Task: estimate the r²SCAN+rVV10 result for lutetium oxybromide (LuOBr) [Pnma, #62].
Answer: formation energy -3.0 eV per atom

Q: What does r²SCAN give for CaFeN2 [P-1]?
A: The volume is 13 Å³ per atom.